Simulation summary

When an O atom (bonded to 3 In at 2.08 to 2.10 Å) (the higher in coupling of 2 such) in non-crystalline In-Zn oxide of metal composition In:Zn = 5:1 (defect-free, quenched sample 3) is calculated with HSE06 on r²SCAN geometries (remark: such values missed their lab check; a learned potential made the glass; the sign means little, as η is near 1), the ¹⁷O QCC (C_Q) is 2.98 MHz.
We ran HSE06 on r²SCAN geometries on an O atom (bonded to 3 Ga at 1.86 to 1.94 Å) in amorphous form of Ga2O3 (defect-free, quenched sample 7) (remark: such values missed their lab check; a learned potential made the glass) and found that its ¹⁷O QCC (C_Q) is 5.31 MHz.
When an O atom (bonded to 3 In and 1 Ga; 2.94 Å from the defect) at interstitial H (charge -1; as H on metal; nearest metals Zn at 1.6 Å, In at 1.9 Å, In at 3.0 Å, In at 3.4 Å and In at 3.5 Å) in amorphous indium gallium zinc oxide with an atomic ratio of In:Ga:Zn = 3:1:1 is calculated with HSE06 on r²SCAN geometries (remark: such values missed their lab check; a learned potential made the glass; usually not the lowest form at this charge), the ¹⁷O QCC (C_Q) is -1.64 MHz.
When an O atom (bonded to 4 In at 2.19 to 2.41 Å) in amorphous indium gallium zinc oxide with an atomic ratio of In:Ga:Zn = 2:1:2 (defect-free, quenched sample 5) is calculated with HSE06 on r²SCAN geometries (remark: such values missed their lab check; a learned potential made the glass), the ¹⁷O QCC (C_Q) is -2.78 MHz.